Computed values

DFT-r2SCAN gives Cd₄SnSe₅ in No. 139 (+1.5% uniaxial strain along [110]) a lattice parameter along the a axis of 4.096 Å, a c of 28.59 Å, a calculated density of 6.670 g cm⁻³, a mean NN distance of 2.821 Å, a minimum first-shell distance around Cd of 2.804 Å and a maximum distance from Cd to its first-shell neighbors of 2.930 Å. DFT-HSE06 predicts that Pb2Mg2SSe3 in P4mm (+3% biaxial strain in the (110) plane) has a lattice parameter along the a axis of 4.196 Å, a c of 11.84 Å, a calculated density of 5.833 g cm⁻³, a mean NN distance of 2.675 Å, a minimum first-shell distance around Se of 2.644 Å and a maximum distance from Se to its first-shell neighbors of 3.686 Å.